Simulation summary

wurtzite ZnS (space group P63mc), -2.4% uniaxial strain along [11-20] | DFT (r2SCAN) | mean transverse strain ε_trans: 0.648 %
delafossite silver indium oxide, +1.2% uniaxial strain parallel to [1-100] | hybrid DFT (HSE06) | mean transverse strain ε_trans: -0.292 %
AlB2-type scandium diboride, +3% uniaxial strain parallel to [0001] | DFT (PBEsol) | mean transverse strain ε_trans: -0.366 %
ilmenite-type MgGeO3 (space group R-3), -0.5% uniaxial strain along [0001] | DFT (r2SCAN) | mean transverse strain ε_trans: 0.085 %
trigonal Ba3OS2 (space group P-3m1), +1.6% uniaxial strain parallel to [1-100] | hybrid DFT (HSE06) | mean transverse strain ε_trans: -0.551 %
hexagonal Al5C3N (space group P6_3mc), +0.5% uniaxial strain parallel to [11-20] | DFT (r2SCAN) | mean transverse strain ε_trans: -0.106 %
tetragonal Cu2AlBSe4 (space group I-4), +3% uniaxial strain parallel to [001] | hybrid DFT (HSE06) | mean transverse strain ε_trans: -1.081 %
hexagonal diamond silicon, -0.5% uniaxial strain parallel to [0001] | DFT (r2SCAN) | mean transverse strain ε_trans: 0.071 %
infinite-layer CaCuO2, +1.5% uniaxial strain parallel to [110] | DFT (r2SCAN) | mean transverse strain ε_trans: -0.302 %
tetragonal AgAlSiSe4 (space group I-4), +1% uniaxial strain parallel to [001] | DFT (r2SCAN) | mean transverse strain ε_trans: -0.413 %
trigonal Hg2Mg4SeTe5 (space group P3m1), +1.6% uniaxial strain parallel to [11-20] | DFT (r2SCAN) | mean transverse strain ε_trans: -0.558 %
Ga3NP2 (space group I-4m2), -3% uniaxial strain along [001] | DFT (r2SCAN) | mean transverse strain ε_trans: 0.965 %
tetragonal Cs2SeF2Cl4 (space group I4/mmm), +2.25% uniaxial strain parallel to [110] | DFT (r2SCAN) | mean transverse strain ε_trans: -0.546 %
trigonal Ba3Au2Zn2As4 (space group P-3m1), +3% uniaxial strain parallel to [1-100] | DFT (r2SCAN) | mean transverse strain ε_trans: -0.758 %
rhombohedral Sn6Si3Ge (space group R3m), -1% uniaxial strain parallel to [11-20] | DFT (r2SCAN) | mean transverse strain ε_trans: 0.251 %
wurtzite indium nitride (space group P6_3mc), +3% uniaxial strain parallel to [1-100] | DFT (r2SCAN) | mean transverse strain ε_trans: -0.931 %
rhombohedral Sb4Se3 (space group R-3m), -1% uniaxial strain parallel to [1-100] | r2SCAN+D3(BJ) | mean transverse strain ε_trans: 0.407 %
tetragonal CaYPt2 (space group P4/mmm), -1.5% uniaxial strain parallel to [001] | DFT (r2SCAN) | mean transverse strain ε_trans: 0.410 %
tetragonal AlB3N4 (space group P-4m2), +3% uniaxial strain parallel to [110] | DFT (r2SCAN) | mean transverse strain ε_trans: -0.660 %
Ga2AlN3 (space group P3m1), +1% uniaxial strain along [0001] | DFT (r2SCAN) | mean transverse strain ε_trans: -0.160 %
trigonal diniobium carbide (space group P-3m1), -1.2% uniaxial strain parallel to [0001] | DFT (r2SCAN) | mean transverse strain ε_trans: 0.259 %
rhombohedral In3Al2As5 (space group R3m), +4.5% uniaxial strain parallel to [0001] | DFT (r2SCAN) | mean transverse strain ε_trans: -0.878 %
trigonal CaMn2P2 (space group P-3m1), +1.5% uniaxial strain parallel to [0001] | DFT (r2SCAN) | mean transverse strain ε_trans: -0.314 %
trigonal HfZr4S3Se7 (space group P3m1), +2% uniaxial strain parallel to [11-20] | r2SCAN+D3(BJ) | mean transverse strain ε_trans: -0.394 %
chalcopyrite ZnSnAs2 (space group I-42d), -1.6% uniaxial strain along [001] | hybrid DFT (HSE06) | mean transverse strain ε_trans: 0.525 %
ZrSn2S3Se3 (space group P3m1), -0.75% uniaxial strain along [11-20] | r2SCAN+D3(BJ) | mean transverse strain ε_trans: 0.180 %
rhombohedral Ge3C (space group R3m), -2.25% uniaxial strain parallel to [11-20] | DFT (r2SCAN) | mean transverse strain ε_trans: 0.511 %
tetragonal MgZn4SSe4 (space group I-4m2), -1% uniaxial strain parallel to [001] | hybrid DFT (HSE06) | mean transverse strain ε_trans: 0.377 %
rhombohedral Ga3Al2AsSb4 (space group R3m), -0.8% uniaxial strain parallel to [0001] | DFT (r2SCAN) | mean transverse strain ε_trans: 0.164 %
wurtzite zinc selenide (space group P6_3mc), +3% uniaxial strain parallel to [1-100] | DFT (r2SCAN) | mean transverse strain ε_trans: -0.833 %
trigonal Ti6O (space group P-31m), -2% uniaxial strain parallel to [11-20] | DFT (r2SCAN) | mean transverse strain ε_trans: 0.640 %
trigonal Co2Al2Si (space group P-3m1), -2% uniaxial strain parallel to [0001] | DFT (r2SCAN) | mean transverse strain ε_trans: 0.396 %